Formula & Space group & Case & Functional & Remark & Result \\
\hline
AlPd₂ & - & (001) film, about 15 Å thick, with Pt for the outermost Pd & vdW-DF3-opt1 & - & vacuum work function 5.51 eV \\
Ga₃InAg₃ & P6₃/mmc & (0001) surface plane, 11.9 Å film & SG4 & doubtful: it includes the strain energy of another functional's geometry & specific surface energy 0.64 J/m^2 \\
enargite-type Cu₃PSe₄ & - & Sn dopant on a Se site (Sn_Se) (site 2 of 3), 1 in 16 & DFT (r2SCAN) & - & unit-cell edge length a 7.569 angstrom; b-axis length 6.758 angstrom; lattice constant c 6.475 angstrom; avg. dopant–NN distance (4 neighbors) 2.565 angstrom; change in average atomic volume 1.488 % \\
BiBa₂ & I4/mmm & (100) surface plane, 10.4 Å film & DFT (LDA) & - & vacuum work function 0.88 eV \\